Computed values

Ba3La4O9 (R3) / r²SCAN / density: 5.83 g/cm³ / energy above competing phases: 55 meV/atom / cohesive energy: 6.26 eV/atom
La1 Nb3 S6 (P6322, hexagonal), temperature: 900, bands: hse06, carriers: holes, doping: 19 / r²SCAN's bands fitted to HSE06's (with spin-orbit coupling) / band gap of the bands used, in HSE06 with spin-orbit coupling: 1.17 eV